{"formula": "IrAg2In3", "sg": "P2/m", "xc": "r2SCAN", "volume [Å3/atom]": 19.1}
{"formula": "orthorhombic ZrSc2Pt3Pd3In3", "sg": "Imm2", "xc": "r2SCAN", "volume [Å3/atom]": 17.6}